Calculated properties

| compound | symmetry | functional | remark | relative energy E_rel (reference: R-3m ordering) [meV atom⁻¹] |
|---|---|---|---|---|
| AgTi | P4/mmm, tetragonal | HSE12s | doubtful: it includes the strain energy of another functional's geometry | -53.19 |